A La dopant on a Ga site (LaGa) in gallium nitride (GaN) (neutral charge state) was studied in r2SCAN meta-GGA, where its distance from La to N (the 3 nearest N) equals 2.29 Å, its stretching force constant between La and N (the 3 nearest N) equals 8.7 eV/Å², its distance from La to N (the 4th nearest N) equals 2.31 Å and its stretching force constant between La and N (the 4th nearest N) equals 7.8 eV/Å².